Crystal  Space group  Theory  Sc–Pt nearest-neighbor distance [angstrom]  Sc–Zn nearest-neighbor distance [angstrom]  Sc–Ag nearest-neighbor distance [angstrom]
ZnAgPt2Sc4  R-3m, no. 166  DFT-r2SCAN  2.83  2.85  2.88